Within DFT-r2SCAN, AlAs [F-43m] (in tension along [111], other stresses relaxed) is found to have a distance between the Al-As neighbours that the load stretches most (at 12.5% tensile strain) of 2.709 Å, a distance between the Al-As neighbours that the load stretches most (at 15% tensile strain) of 2.787 Å, a distance between the Al-As neighbours that the load stretches most (at 17.5% tensile strain) of 2.881 Å, a distance between the Al-As neighbours that the load stretches most (at 18.8% tensile strain) of 2.932 Å and a distance between the Al-As neighbours that the load stretches most (at 20% tensile strain) of 2.987 Å. the gas-phase dissociative electron attachment e⁻ + Ta(NMe2)5 → Ta(NMe2)4⁻ + NMe2 was studied in ωB97M-V//ωB97X-D3(BJ) (remark: not checked against measurements), where its thermochemical threshold energy at 0 K equals 3.11 eV. interstitial hydrogen close to the interface of SiO₂ with the (001) face of silicon (model 2) (0.1 Å into Si from interface 2, 2 Si bonds at q = +1, 1 Si bonds at q = -1) was studied in DFT-HSE06 (remark: one site in one model; this method missed its lab check), where its isotropic Si-29 hyperfine coupling of the atom with the most spin (charge state 0) equals -155.3 MHz. Within r²SCAN+rVV10, CO2 adsorbed on fluorinated β-Ga2O3(010), with 2.9 terminal F and 8.7 bridging F per nm² (coverage 0.73 per nm², intact) (remark: not checked against measurements; the surface is metastable, as it has a lower form) is found to have an adsorption energy (negative if bound) of -0.67 eV. MoO₂I₂* → MoOI₂* + O* on the Si-terminated Mo₃Si(110) surface was studied in harmonic transition-state theory on r²SCAN+rVV10//rev-vdW-DF2 (remark: the same calculation in rev-vdW-DF2 missed its lab check on barriers; it probably has a faster way to split), where its log10 of the forward rate constant in s⁻¹ (200 °C) equals 5.0, its log10 of the forward rate constant in s⁻¹ (300 °C) equals 6.4, its log10 of the forward rate constant in s⁻¹ (400 °C) equals 7.5, its log10 of the backward rate constant in s⁻¹ (300 °C, per site at unit coverages) equals 7.0 and its log10 of the reaction probability per collision from the gas (300 °C) equals 0.0. Within r²SCAN+rVV10, the reaction Al* + 3 F* + Ga(NMe2)3(g) → Al vacancy + AlF2(NMe2)(g) + GaF(NMe2)2(g) at a top Al atom (originally bonded to 5 F) on a-AlF₃ (cell area 1.39 nm²) (remark: this method missed its lab check on which materials etch; one site of one small amorphous model) is found to have an overall reaction energy per atom removed of 4.55 eV. An In atom (with a share of the trapped electrons; neighbours O at 2.10, 2.10 and 2.13 Å; nearest metal Ga at 2.59 Å; 1.78 Å from the defect) at an O vacancy (charge 0; the missing O was bonded to 2 In and 1 Ga; nearest metals Ga at 1.5 Å, In at 1.8 Å, Zn at 3.2 Å, In at 3.3 Å and Zn at 3.4 Å) in amorphous multicomponent oxide with In, Ga and Zn cations in a mole ratio of 5:1:6 was studied in r²SCAN ΔSCF (remark: not checked against measurements; a learned potential made the glass; includes a lasting rearrangement of the glass), where its core-level In 3d binding-energy shift (relative to its element's mean in the defect-free film) equals -0.52 eV. The etch step (*Ge)(*Si)SiCl2 → the surface without it + SiCl2(g) (SiCl2 leaving; once the site has reacted with 1 HCl) on 2×1-reconstructed Si₀.₅Ge₀.₅(100) surface, one Cl per dimer atom (cell area 1.22 nm²) was studied in rev-vdW-DF2//r²SCAN+rVV10 (remark: r2SCAN+rVV10 missed its lab check on barriers; a lower path may exist; includes the strain of a crowded layer; one random arrangement of the alloy; the saddle may be that of another motion), where its activation barrier equals 1.72 eV and its overall barrier (largest rise from any state to a later one, desorption included) equals 2.28 eV. A C atom (in C9H17N2Zr; bonded to H, 2 C and Zr; one of 5 alike) of the adsorbed product of the step O-H* + ZrCp(NMe2)3 → O-Zr(C5H5)(NMe2)2* + HNMe2 on (101)-oriented α-cristobalite SiO₂ with a single-silanol surface concentration of 4.9 × 10¹⁴ cm⁻² (surface concentration Γ = 0.61 nm⁻²) was studied in PBEsol ΔSCF on r²SCAN+rVV10 geometries (remark: its lab check passed, but had no case like this; the product may have lower forms), where its core-level C 1s binding energy (from the vacuum level of the adsorbate-free surface, calibrated to one measured line) equals 290.25 eV. Interstitial Ta in monoclinic HfO2 [P21/c] (charge 0, spin 1/2, about C1 symmetry, nucleus: Hf with 7 O at 2.04 to 2.26 Å, 3.78 Å from the atom with the most spin) was studied in r²SCAN on HSE06 geometries (remark: hardly checked against measurements for such a metal; the orbital term is left out, and may be large; the isotropic part lacks core polarization), where its isotropic ¹⁷⁷Hf hyperfine coupling a equals 9.21 MHz and its axial ¹⁷⁷Hf hyperfine coupling b (A∥ = a + 2b) equals 0.29 MHz. Within rev-vdW-DF2, Mo(CH₂CHCHCH₂)₂(ads) → Mo(CH₂CHCHCH₂)(ads) + CH₂CHCHCH₂(ads) on Mo(110) (remark: the barrier may be too low, as DFT didn't follow the whole path; the barrier may be far too high, as the path may not begin at the reactant's lowest pose) is found to have a Mo-C distance in the transition state (breaking bond) of 3.00 Å, a magnitude of the transition state's imaginary frequency (rigid slab) of 39 cm-1, a net Bader charge on the adsorbate in the transition state of -1.87 e and a zero-point correction to the forward barrier of 0.00 eV. Within HSE06 (partly with r²SCAN force constants) + T-matrix and Boltzmann transport, B at the Ga position in ZnInGaO₄ (IGZO) [R3m] (ordered host, 1×10²⁰ defects per cm³ in charge state 0) (remark: the same calculation in r2SCAN missed its lab check; the real, disordered material conducts heat much less well) is found to have a mean phonon-defect scattering rate (0.5 THz) of 0.024 ns⁻¹, a mean phonon-defect scattering rate (1 THz) of 0.30 ns⁻¹, a mean phonon-defect scattering rate (1.5 THz) of 1.5 ns⁻¹, a mean phonon-defect scattering rate (2 THz) of 6.8 ns⁻¹, a mean phonon-defect scattering rate (3 THz) of 59 ns⁻¹ and a mean phonon-defect scattering rate (4 THz) of 77 ns⁻¹. GeH₄/C54-TiSi₂(001), clean surface (molecular adsorbate, areal density 0.64 nm⁻²) was studied in r²SCAN+rVV10 (remark: partly dissociated, with a bond stretched by over 18%; the thin slab distorts; the surface is metastable, as it has a lower form; at best metastable, as a reacted form is lower in r2SCAN+rVV10), where its deformation energy of the surface equals 0.31 eV, its deformation energy of the adsorbate equals 2.33 eV, its interaction energy of the deformed adsorbate and surface equals -3.22 eV, its nonlocal dispersion term of the adsorption energy equals -0.24 eV, its zero-point energy change on adsorption equals -0.03 eV and its highest harmonic wavenumber of the adsorbate equals 2020 cm-1. Within transition-state theory on rev-vdW-DF2//r²SCAN+rVV10, the reaction BuSH → SBu* + H* (by S-H scission; BuSH = butanethiol) on amorphous WO₃ surface bearing 4.1 OH groups per square nanometer, a model of the native oxide on W metal (surface cell area 1.46 nm², p = 10 Pa) (remark: this method missed its lab check on sticking probabilities; one patch of a glass that a learned potential made; with estimated vibrations) is found to have a log10 of the rate constant of the reaction from the adsorbed state in s⁻¹ (250 °C) of 1.8. Ru(EtCp)(dmpd) adsorbed on Ru(0001) precovered with 7.5 NH per nm² (1.59 nm² cell, dmpd: 2,4-dimethylpentadienyl) was studied in optB88-vdW//rev-vdW-DF2 (remark: the same calculation in rev-vdW-DF2 missed its lab check on clean surfaces; it binds differently on the clean surface), where its change in adsorption energy from the clean surface (positive if weaker) equals 0.42 eV. the coincidence interface of Mo(110) with N-terminated TiN(111) (matched at 14:13 surface cells, rotated by 0.8°, TiN strained by 0.2% and -2.7%) was studied in r²SCAN+rVV10 (remark: not checked against measurements; an idealized interface), where its work of cleaving inside the Mo, leaving its interfacial layer attached equals 6.50 J/m². Within B2GP-PLYP-D3(BJ)//ωB97X-D3(BJ), the electron-attachment-induced cleavage of vapor-phase CuCl(NH₃) into neutral Cu(NH₃) and the atomic chlorine anion (remark: not checked against measurements) is found to have a thermochemical threshold energy at 0 K of 1.48 eV. An In atom (bonded to 5 O; 2.85 Å from the defect) at interstitial H (charge -1; as a hydroxyl; nearest metals Ga at 2.6 Å, Ga at 2.6 Å, In at 2.8 Å, Ga at 3.1 Å and Ga at 3.1 Å) in amorphous In-Ga oxide (In:Ga = 1:5) was studied in DFT-r2SCAN (remark: not checked against measurements; a learned potential made the glass; metals trap two of the electrons, and in HSE06 such forms are almost never as stable as charge +1; without the cell's charged background, about 0.2 eV higher per unit of positive charge; with the core hole its sign may differ), where its initial-state In 1s binding-energy shift (relative to its element's mean in the defect-free film) equals 0.68 eV and its initial-state In 1s binding-energy shift (relative to the same atom without the defect) equals 0.32 eV. A pair made of substitutional Bi and substitutional C in diamond cubic elemental silicon (charge 0, C3v symmetry, local vibrational mode: the only one, 2-fold degenerate) was studied in RPBE at r²SCAN's lattice, where its harmonic wavenumber (64-site cell, one k-point) equals 683 cm-1. Within rev-vdW-DF2, the reaction TiH* → Ti* + H* on N/Ti-terminated TiN(100) (remark: this method missed its lab check) is found to have an activation barrier from the adsorbed reactant of 1.09 eV. Within DFT-r2SCAN, an O atom (bonded to 2 In and 1 Zn; 3.31 Å from the defect) at an O vacancy holding two H (charge 0; as two H on metals; the missing O was bonded to 1 In, 1 Ga and 2 Zn; nearest metals In at 1.9 Å, Ga at 2.0 Å, Zn at 2.1 Å, Zn at 2.2 Å and Zn at 3.6 Å) in amorphous multicomponent oxide with In, Ga and Zn cations in a mole ratio of 2:1:1 (remark: not checked against measurements; a learned potential made the glass; with the core hole its sign may differ) is found to have an initial-state O 1s binding-energy shift (relative to its element's mean in the defect-free film) of -0.46 eV and an initial-state O 1s binding-energy shift (relative to the same atom without the defect) of 0.01 eV. Within rev-vdW-DF2, IrF6 adsorbed on Ir(111) precovered with 5.8 NH per nm² (1.03 nm² cell) (remark: the layer rearranges into a higher form than its reference, and a lower one may exist) is found to have a shortest bond from adsorbate F to surface Ir of 2.17 Å and a longest Ir-F bond length within the adsorbate of 2.01 Å. the gas-phase dissociation SiMe(NC4H8)⁺ → Si(NC4H8) + CH3⁺ (ligand: pyrrolidino) was studied in ωB97M-V//ωB97X-D3(BJ) (remark: not checked against measurements), where its dissociation energy at 0 K equals 5.43 eV. gaseous NiF(dmap) (name: (1-dimethylamino-2-propoxo)fluoronickel) was studied in binary-encounter-Bethe (BEB) theory on Hartree-Fock orbitals with an ωB97M-V threshold (remark: not checked against measurements; its ionization threshold is unsure; Hartree-Fock's electronic state may differ from DFT's), where its total electron-impact ionization cross section at 70 eV equals 18.2 Å², its total electron-impact ionization cross section at 100 eV equals 18.6 Å², its total electron-impact ionization cross section at 200 eV equals 16.1 Å², its total electron-impact ionization cross section at 500 eV equals 10.2 Å² and its total electron-impact ionization cross section at 1000 eV equals 6.38 Å². gaseous BiO⁻ (triplet, anion of: bismuth monoxide) was studied in ωB97X-D3(BJ), where its Hirshfeld charge on the Bi atom equals -0.41 e, its Hirshfeld charge on the O atom equals -0.59 e, its Hirshfeld spin population on the Bi atom equals 1.54 and its Hirshfeld spin population on the O atom equals 0.46. the gas-phase dissociation In(C5Me5)Me2⁺ → InMe2⁺ + C5Me5 was studied in ωB97M-V//ωB97X-D3(BJ) (remark: not checked against measurements), where its dissociation energy at 0 K equals 1.62 eV. the gas-phase dissociative electron attachment e⁻ + SiH2FI → SiH2F + I⁻ was studied in CCSD(T)//ωB97X-D3(BJ) (remark: not checked against measurements), where its thermochemical threshold energy at 0 K equals 0.31 eV. Within rev-vdW-DF2, AlCpI adsorbed on Al/Ni-terminated NiAl(110) (remark: some starts fell apart, so it may be short-lived) is found to have a shortest bond from adsorbate Al to surface Ni of 2.42 Å, a shortest bond from adsorbate Al to surface Al of 2.83 Å, a shortest bond from adsorbate I to surface Al of 2.91 Å, a longest C-C bond length within the adsorbate of 1.46 Å, a longest Al-C bond length within the adsorbate of 2.19 Å and a Al-I bond length within the adsorbate of 2.82 Å. Within LAK + Landauer transport, Mg at the Σ3(112)[1-10] symmetric tilt GB in fcc Al (on Al sites, solute coverage 5.12 atoms/nm²) (remark: the same calculation in r2SCAN missed its lab check on pure metals' clean boundaries; the solute changed the boundary's structure; may not be converged) is found to have a specific resistance added to the clean boundary's of 0.010 fΩ m², a specific resistance of 0.361 fΩ m², a mean electron reflection probability of 33.4 % and a Landauer conductance per area of 0.9243 ×10¹⁵ S/m². a shorted capacitor of polar (Pca21) Hf0.5Zr0.5O2 (111) between Ru(0001) electrodes (6 cation planes thick, ordered alloy, hcp Ru strained to fit the film, abrupt single-domain model, polarization counted from cubic fluorite, with W in place of all the outermost cations and 1 O added for each outermost cation at its top interface, polarized toward the top interface) was studied in HSE06 band edges on the r²SCAN+rVV10 line-up (remark: this method missed its lab check; the film became distorted at an interface), where its electron barrier (interface that the polarization points away from) equals 2.20 eV, its electron barrier (interface that the polarization points toward) equals 1.79 eV, its hole barrier (interface that the polarization points away from) equals 3.62 eV and its hole barrier (interface that the polarization points toward) equals 4.02 eV. the reaction Rh(CH2CHCHCH2)(Cp)* → Rh(CH2CHCCH2)(Cp)* + H* on Rh(211) was studied in harmonic transition-state theory on optB88-vdW//rev-vdW-DF2 (remark: the same calculation in rev-vdW-DF2 missed its lab check on barriers), where its log10 of the forward rate constant in s⁻¹ (200 °C) equals 2.2, its log10 of the forward rate constant in s⁻¹ (300 °C) equals 4.1, its log10 of the forward rate constant in s⁻¹ (400 °C) equals 5.4, its log10 of the backward rate constant in s⁻¹ (300 °C, per site at unit coverages) equals -2.0 and its log10 of the reaction probability per collision from the gas (300 °C) equals 0.0. an N vacancy in the near-interface region of a SiO₂/Si₃N₄ heterostructure (d = 5.0 Å from interface 2 into a-Si₃N₄, local coordination 3 × Si) was studied in DFT-HSE06 (remark: one site in one model), where its net spin moment (charge state +1) equals 0.00 μB and its shortest distance across the vacancy, Si-Si (charge state +1) equals 2.42 Å.